We ran r2SCAN shifted to the HSE06 gap on Th4PaO10 in I4/m and found that its n_o(589 nm) is 2.20 and its refractive index along the c axis at 589 nm is 2.43.

When AcPd2Al3 in P6/mmm is calculated with r2SCAN meta-GGA, the zz component of the Al electric-field-gradient tensor in its principal axis system is -1.56 ×10²¹ V/m², the η of the EFG at Al is 0.08, the magnitude of e²qQ/h at the Al site is 5.54 MHz and the highest zero-field quadrupole resonance frequency of the Al nuclei is 1.66 MHz.